Computed values

| Compound | Case | Method | Remark | Lowest formation energy plus long-range migration barrier (charge +1) [eV] |
|---|---|---|---|---|
| H at an interstitial site in low-density amorphous InGaZnO$_{4}$, ρ = 4.75 g cm⁻³ | 168-atom supercell, sample 8, E$_{F}$ at the CBM, referenced to ½H$_{2}$ | HISS | a learned potential made the glass; the activation energy is too high, to judge by measurements | 0.97 |